Computed values

According to optB88-vdW//rev-vdW-DF2, CHCHCHCHCH(a) → CHCHCH(a) + C2H2(a) at the Si-terminated CoSi2(111) surface (remark: the same calculation in rev-vdW-DF2 missed its lab check) has an activation barrier from the adsorbed reactant of 0.94 eV.